DFT results

When HCl-modified hydroxylated α-cristobalite SiO2(101), starting from 4.9 single silanols per nm² and adsorbing 3.7 HCl per nm² (1.63 nm^2 surface supercell) is calculated with r2SCAN+rVV10 (remark: from a provisional projection), the back-bond strength as mean ICOHP before modification, Si–O bonds that stay intact at surface Si bonding to 1 added Cl is -9.00 eV and the mean ICOHP of remaining silicon–oxygen back bonds after the modification at surface Si attached to 1 added Cl is -8.86 eV.
We ran r2SCAN+rVV10 on rearranged OH-terminated amorphous InGaZnO4 with 5.2 OH/nm² replaced by F (1.16 nm^2 surface supercell) (remark: from a provisional projection; one patch of a glass that a learned potential made) and found that its back-bond strength as mean ICOHP before modification, In–O bonds that stay intact at surface In bonding to 3 added F is -3.19 eV and its mean ICOHP of remaining indium–oxygen back bonds after the modification at surface In attached to 3 added F is -3.27 eV.
When initially bare amorphous HfO2, after replacing 10.0 O per nm² by S (1.20 nm² cell) is calculated with r2SCAN+rVV10 (remark: a rebuilt layer, which a real surface needn't reach; from a provisional projection; one patch of a glass that a learned potential made; the slab may be too thin), the back-bond strength as mean ICOHP before modification, Hf–O bonds that stay intact at surface Hf bonding to 1 added S is -4.74 eV and the mean ICOHP of remaining hafnium–oxygen back bonds after the modification at surface Hf attached to 1 added S is -4.82 eV.